IrCoGe<sub>2</sub> (space group P2<sub>1</sub>) by MACE-MPA-0 (machine-learned potential) (remark: without LO-TO splitting) -> highest Γ-point phonon frequency 275 cm^-1
PtIr<sub>5</sub> (space group P4/mmm) by GAM (remark: without LO-TO splitting) -> highest Γ-point phonon frequency 202 cm^-1
Ni<sub>4</sub>Pd<sub>3</sub>Pt (space group I4/mmm) by EAM (force field) (remark: without LO-TO splitting) -> highest Γ-point phonon frequency 256 cm^-1
CsSiH (space group P2<sub>1</sub>/m) by PET-MAD-S 1.6 (machine-learned potential) (remark: without LO-TO splitting) -> highest Γ-point phonon frequency 1974 cm^-1
IrFe<sub>2</sub>Mn<sub>3</sub>Si<sub>6</sub> (space group C2/m) by PBEsol (remark: without LO-TO splitting) -> highest Γ-point phonon frequency 408 cm^-1
Si<sub>2</sub>CO<sub>6</sub> (space group C222) by PBEsol (remark: without LO-TO splitting) -> highest Γ-point phonon frequency 1263 cm^-1
Cd<sub>4</sub>S<sub>2</sub>SeTe (space group P3m1), uniaxial strain ε = -2% along [0001] by r2SCAN (remark: without LO-TO splitting) -> highest Γ-point phonon frequency 290 cm^-1
RuGe2 (space group C2/m) by PET-OMat-S (machine-learned potential) (remark: without LO-TO splitting) -> highest Γ-point phonon frequency 314 cm^-1